rhombohedral Li<sub>3</sub>Ag<sub>3</sub>PbBr<sub>8</sub> (R-3m) by hybrid DFT (HSE06) -> calculated band gap 3.47 eV
monoclinic Sr<sub>3</sub>ZnSi<sub>2</sub>O<sub>8</sub> (C2/c) by hybrid DFT (HSE06) -> calculated band gap 6.14 eV
Y<sub>2</sub>Si<sub>3</sub>O<sub>3</sub>N<sub>4</sub> melilite by TASK -> calculated band gap 4.45 eV
cubic beryllium arsenide (Ia-3) by DFT (r2SCAN) -> calculated band gap 1.08 eV
LiGd3W3SiO16 (P-4) by hybrid DFT (HSE06) -> calculated band gap 5.08 eV
Ba9Cd4Sb8Te (Imm2) by hybrid DFT (HSE06) -> calculated band gap 1.08 eV
monoclinic MgAl<sub>4</sub>Te<sub>7</sub> (P2<sub>1</sub>) by HSEsol -> calculated band gap 1.84 eV
triclinic Ca<sub>6</sub>Pd<sub>3</sub>PtO<sub>12</sub> (P-1) by DFT (r2SCAN) -> calculated band gap 1.68 eV
orthorhombic calcium hafnium oxide by DFT (r2SCAN) -> calculated band gap 5.04 eV
Be2SiC2 (Ibca) by hybrid DFT (HSE06) -> calculated band gap 1.65 eV
rhombohedral Pd<sub>3</sub>H<sub>2</sub> (R-3c) by DFT (r2SCAN) -> calculated band gap 0.00 eV
tetragonal lead silicofluoride (P4<sub>2</sub>/mcm) by hybrid DFT (HSE06) -> calculated band gap 7.16 eV